{"compound": "AlGaP2", "space_group": "Pmc2_1, No. 26", "method": "r²SCAN", "theoretical density [g/cm^3]": 3.232, "mean NN distance [Å]": 2.362, "unit cell dimension a [Å]": 3.855, "lattice constant b [Å]": 6.665, "unit-cell edge length c [Å]": 6.344, "P-site bond length averaged over the 4 nearest neighbours [Å]": 2.365}
{"compound": "Hf3O8Sn", "space_group": "P4/mmm, No. 123", "method": "GGA-PBE", "theoretical density [g/cm^3]": 9.835, "mean NN distance [Å]": 2.202, "unit cell dimension a [Å]": 3.601, "unit-cell edge length c [Å]": 10.18, "Sn-site bond length averaged over the 8 nearest neighbours [Å]": 2.217}
{"compound": "C5HfNb2Ta2", "space_group": "P1, No. 1", "system": "ordered P1 structure", "method": "GGA-PBEsol", "theoretical density [g/cm^3]": 11.66, "mean NN distance [Å]": 2.216, "unit cell dimension a [Å]": 5.479, "lattice constant b [Å]": 5.481, "unit-cell edge length c [Å]": 8.366}
{"compound": "CdSn2Sr", "space_group": "Amm2, No. 38", "method": "GGA-PBEsol", "theoretical density [g/cm^3]": 6.148, "mean NN distance [Å]": 3.071, "unit cell dimension a [Å]": 4.419, "lattice constant b [Å]": 4.591, "unit-cell edge length c [Å]": 11.65, "Sr-site bond length averaged over the 9 nearest neighbours [Å]": 3.467}
{"compound": "Hf3O8V", "space_group": "Pmmm, No. 47", "method": "GGA-PBEsol", "theoretical density [g/cm^3]": 9.782, "mean NN distance [Å]": 2.113, "unit cell dimension a [Å]": 3.504, "lattice constant b [Å]": 4.945, "unit-cell edge length c [Å]": 7.000, "V-site bond length averaged over the 8 nearest neighbours [Å]": 2.092}
{"compound": "Al2GaInSb4", "space_group": "P-4m2, No. 115", "method": "GGA-PBE", "theoretical density [g/cm^3]": 4.761, "mean NN distance [Å]": 2.722, "unit cell dimension a [Å]": 4.475, "unit-cell edge length c [Å]": 12.64, "Sb-site bond length averaged over the 4 nearest neighbours [Å]": 2.740}
{"compound": "niobium ditelluride", "space_group": "Pa-3, No. 205", "method": "PBE+D3(BJ)", "theoretical density [g/cm^3]": 7.347, "mean NN distance [Å]": 2.798, "unit cell dimension a [Å]": 6.802, "d_min(Nb–any atom) [Å]": 2.798, "measured": "NbTe2 (hexagonal): density 7.6 g/cm³ (298 K)"}
{"compound": "C5Si4Ta", "space_group": "R3m, No. 160", "method": "GGA-PBEsol", "theoretical density [g/cm^3]": 5.300, "mean NN distance [Å]": 1.912, "unit cell dimension a [Å]": 3.122, "unit-cell edge length c [Å]": 39.36, "Ta-site bond length averaged over the 4 nearest neighbours [Å]": 2.063}